Compound; Case; Functional; Remark; Result
(2×2)-O_fcc/Ir(111) at θ_O = 0.25; "Cl atom (bonded to Si; one of 3 alike) of intact adsorbed SiCl4, adsorbate coverage of 0.98 per nm²"; RPBE ΔSCF on r2SCAN+rVV10 geometries; "not checked against measurements; at best metastable, as a reacted form is lower"; Cl 2p3/2 binding energy plus the adsorbate-free surface's work function minus the 2p3/2 binding energy of Cl bonded to Si in gaseous SiCl4 -1.01 eV
Mo(110), with half a layer of O in threefold hollows (2×1); "Cl atom (in Cl4Mo; bonded to Mo, and to Mo of the surface) of reacted MoCl5 (split into Cl4Mo (on Mo and O) and Cl (on Mo)), coverage 0.89 per nm²"; PBEsol ΔSCF on r2SCAN+rVV10 geometries; "not checked against measurements; other products may be lower"; Cl 2p3/2 binding energy plus the adsorbate-free surface's work function minus the 2p3/2 binding energy of Cl bonded to H in gaseous HCl -3.47 eV
clean Ru(0001) surface; "Cl atom (in Cl4Ta; bonded to Ta, and to Ru of the surface; one of 3 alike) of the adsorbed product of the step TaCl5 → TaCl4* + Cl*, adsorbate coverage of 0.99 per nm²"; r2SCAN ΔSCF on r2SCAN+rVV10 geometries; "not checked against measurements; the product may have lower forms"; "ΔEB(Cl 2p3/2) vs. the mean for inequivalent Ta-bound Cl in TaCl5(g) after adding the work function Φ of the adsorbate-free surface -2.09 eV; initial-state part of the Cl 2p3/2 shift (relative to Cl bonded to Ta in gaseous TaCl5, the mean over its unlike such atoms, after adding the adsorbate-free surface's work function) 0.30 eV; final-state (screening) part of the Cl 2p3/2 shift (relative to Cl bonded to Ta in gaseous TaCl5, the mean over its unlike such atoms, after adding the adsorbate-free surface's work function) -2.39 eV"
OH-terminated α-cristobalite SiO2(101) bearing 4.9 single Si–OH groups per square nanometer; "Cl atom (in Cl3H2HfO3Sn; bonded to Hf; accepting an H bond from O; one of 3 alike) of the adsorbed product of the step Sn-O-H* + HfCl4 → Sn-O-HfCl3* + HCl (earlier: SnCl4 binds at O-H and loses Cl as HCl, then H2O replaces the grafted group's Cl with OH, releasing HCl (three times)), adsorbate coverage of 0.61 per nm²"; PBEsol ΔSCF on r2SCAN+rVV10 geometries; "not checked against measurements; the product may have lower forms"; Cl 2p3/2 core-electron binding energy shift (ΔCEBE) relative to Cl bound to Hf in an isolated HfCl4 molecule -1.29 eV
hydroxylated monoclinic HfO2(-111), with 2.3 terminal OH and 2.3 bridging OH per nm²; "Cl atom (in Cl3MoO; bonded to Mo, and to Hf of the surface; Cl-Mo 2.47 Å, Cl-surface Hf 2.70 Å; one of 2 alike) of the adsorbed product of the step O-H* + MoOCl4 → O-MoOCl3* + HCl, coverage 0.76 per nm²"; PBEsol ΔSCF on r2SCAN+rVV10 geometries; "not checked against measurements; the product may have lower forms"; Cl 2p3/2 core-electron binding energy shift (ΔCEBE) relative to Cl bound to Mo in an isolated MoOCl4 molecule -1.83 eV